Simulation summary

Compound, System, Theory, Remark, Result
"ZrO2:(La,V) in the polar Pca2₁ phase, on 9.38% and 9.38% of cation sites respectively", "fully relaxed, single Zr26La3V3O64 SQS", PBEsol, the polar phase is strongly distorted, "mean static dielectric constant at fixed strain 34.5; εaa(0) at fixed strain, a being the long axis 26.3; static dielectric constant along b at fixed strain 36.1; ε33^S (static, polar axis c) 40.9"
"tetragonal (P42/nmc) ZrO2 with Al on 12.5% of the cation sites and compensating vacancies on 3.12% of the O sites, with the dopants clustered on neighbouring sites", "stress-free, Zr28Al4O62 cell", r²SCAN, "the same calculation in r2SCAN+rVV10 missed its lab check; the tetragonal cell is distorted, and is tetragonal only on average", "mean static dielectric constant at fixed strain 36.9; smallest principal component of the clamped static dielectric tensor 19.9; intermediate principal value of the clamped static dielectric tensor 35.8; maximum principal static dielectric constant, strain-clamped 55.0"
P21/c ZrO2 co-doped with 6.25% Y on the cation sublattice and 3.12% Cl on the anion sublattice, "fully relaxed, single Zr30Y2O62Cl2 SQS", HSE06, -, "mean static dielectric constant at fixed strain 19.9; smallest principal component of the clamped static dielectric tensor 17.0; intermediate principal value of the clamped static dielectric tensor 20.8; maximum principal static dielectric constant, strain-clamped 21.8"
monoclinic (P21/c) Hf0.5Zr0.5O2 with Al on 12.5% of the cation sites and Mo on 6.25% of the cation sites, "stress-free, one quasi-random Hf13Zr13Al4Mo2O64 cell", LDA, -, "mean static dielectric constant at fixed strain 21.5; smallest principal component of the clamped static dielectric tensor 15.8; intermediate principal value of the clamped static dielectric tensor 20.4; maximum principal static dielectric constant, strain-clamped 28.3"
t-phase Hf0.75Zr0.25O2 (space group P42/nmc) with 6.25 cation% Si, "fully relaxed, single Hf23Zr7Si2O64 SQS", PBEsol, "the same calculation in r2SCAN+rVV10 missed its lab check; the tetragonal cell is distorted, and is tetragonal only on average; the cell is held, and may deform if free", "mean static dielectric constant at fixed strain 41.9; smallest principal component of the clamped static dielectric tensor 20.7; intermediate principal value of the clamped static dielectric tensor 41.9; maximum principal static dielectric constant, strain-clamped 63.1"
"tetragonal P42/nmc phase of HfO2 with Sr on 3.12% of the cation sublattice, 1.56% of O sites vacant for charge compensation and a further 1.56% vacant without compensation", "fully relaxed, single Hf31SrO62 SQS", HSE06, "the same calculation in r2SCAN+rVV10 missed its lab check; the tetragonal cell is distorted, and is tetragonal only on average", "mean static dielectric constant at fixed strain 28.1; smallest principal component of the clamped static dielectric tensor 21.3; intermediate principal value of the clamped static dielectric tensor 30.5; maximum principal static dielectric constant, strain-clamped 32.5"
polar orthorhombic (Pca21) ZrO2 with V on 3.12% of the cation sites and N on 1.56% of the anion sites, "fully relaxed, single Zr31VO63N SQS", HSE06, -, "mean static dielectric constant at fixed strain 25.5; εaa(0) at fixed strain, a being the long axis 21.2; static dielectric constant along b at fixed strain 27.4; ε33^S (static, polar axis c) 27.9"
anatase-structured TiO2–SiO2 ordered as a (100) superlattice, "2 and 2 cation planes in turn, stress-free, space group P2/m, the ideal anatase cell's axes, single domain at 0 K and fixed strain", r2SCAN+rVV10 with PBEsol's Born charges and ε∞, this method missed its lab check, average static dielectric constant 16.6; static dielectric constant perpendicular to the layers 11.7; static dielectric tensor component εaa 11.6; static dielectric constant along b 24.4; static dielectric constant along c 13.8